Computed values

crystal  symmetry  functional  result  experimental value
Ti4PdCu intermetallic  Cmmm, #65  PBEsol+DMFT  theoretical band gap 0.0 eV  -
tetragonal dimolybdenum boride  -  r²SCAN+SOC  E_f -0.3 eV per atom  formation enthalpy = -106.8 kJ/mol (tetragonal)